Formula & Case & Method & Remark & Result \\
\hline
a-HfO2 (6.7 OH/nm²) & reaction O-H* + HfCl4 → O-HfCl3* + HCl at a full inhibitor layer of phenylphosphonic acid (bound by PhPO3H2 + OH* → PC6H5O3* + H* + H2O; 3.3 per nm²), 1.19 nm² slab cell, gas phase at 10 Pa & transition-state theory on rev-vdW-DF2//r2SCAN+rVV10 & not checked against measurements; an unconfirmed saddle; one patch of a glass that a learned potential made; with estimated vibrations & lg(r_net / s⁻¹) per site, competing pathways excluded, T = 150 °C -4.0; lg(r_net / s⁻¹) per site, competing pathways excluded, T = 250 °C -3.6; lg(r_net / s⁻¹) per site, competing pathways excluded, T = 350 °C -3.3 \\
clean TiN(100) & tricarbonyl(1,3-cyclohexadiene)ruthenium adsorbed on a full inhibitor layer of trimethoxy(propyl)silane (bound by Si(nPr)(OMe)3 → SiC5H13O2* + CH3O*; 1.7 per nm²), slab cell with a surface area of 1.78 nm² & r2SCAN+rVV10 & - & nearest-neighbor distance from the molecule's O to surface Ti 2.29 angstrom; vertical position of the precursor's Ru atom relative to the topmost non-hydrogen atom of the unperturbed layer, positive above 0.7 angstrom; q_Bader of the adsorbed molecule -0.09 e \\
a-SiO2 (4.1 OH/nm²) & reaction O-H* + Ru(EtCp)2 → O-Ru(EtCp)* + EtCpH (Ru(EtCp)2 = bis(ethylcyclopentadienyl)ruthenium) at a full inhibitor layer of 1,3-diisopropylimidazol-2-ylidene (bound by IiPr + H* → C9H17N2*; 0.7 per nm²), 1.45 nm² slab cell, gas phase at 10 Pa & transition-state theory on rev-vdW-DF2//r2SCAN+rVV10 & not checked against measurements; one patch of a glass that a learned potential made; the product can fall back, so it assumes a further step that takes 1 s; the slab has a lower form; with estimated vibrations & lg(r_net / s⁻¹) per site, competing pathways excluded, T = 250 °C -14.2; lg(r_net / s⁻¹) per site, competing pathways excluded, T = 350 °C -11.2 \\
bare W(110) & reaction MoCl5 → MoCl4* + Cl* at a full inhibitor layer of phenylphosphonic acid (bound by PhPO3H2 → PC6H6O3* + ½ H2; 2.0 per nm²), less one molecule per cell,, 1.48 nm² cell & optB88-vdW//r2SCAN+rVV10 & not checked against measurements; from a constrained structure, not a true saddle & transition-state energy relative to the separated reactants -5.98 eV; activation energy from the adsorbed state 0.07 eV; inhibitor-induced shift in transition-state energy (inhibited minus uninhibited surface, each at its best site) 0.01 eV \\
bare Cu(111) & reaction HfCl4 → HfCl3* + Cl* at a full inhibitor layer of CF3C2H4SH (bound by CF3C2H4SH → C3H4SF3* + ½ H2; 6.1 per nm²), 1.48 nm² cell, gas at 10 Pa & transition-state theory on optB88-vdW//r2SCAN+rVV10 & not checked against measurements; a higher saddle may lie on the way; a surface atom is drawn up, over an unknown barrier; an unconfirmed saddle; the product can fall back, so it assumes a further step that takes 1 s; with estimated vibrations & lg(r_net / s⁻¹) per site, competing pathways excluded, T = 150 °C -40.9; lg(r_net / s⁻¹) per site, competing pathways excluded, T = 250 °C -35.4; lg(r_net / s⁻¹) per site, competing pathways excluded, T = 350 °C -31.7 \\
clean Ru(10-10) surface & reaction MoO2Cl2 → MoO2Cl* + Cl* at a full inhibitor layer of aniline (bound by aniline → C6H6N* + ½ H2; 3.3 per nm²), 0.92 nm² slab cell, gas phase at 10 Pa & transition-state theory on r2SCAN+rVV10 & not checked against measurements; an unconfirmed saddle; r2SCAN+rVV10's magnetism here may be an artefact; the inhibitors move aside, over an unknown barrier; with estimated vibrations & log10(ν / s⁻¹) of the reaction out of the adsorbed state at 400 °C 13.2; decadic logarithm of the rate coefficient in s⁻¹ for reaction out of the adsorbed state at 400 °C 6.2 \\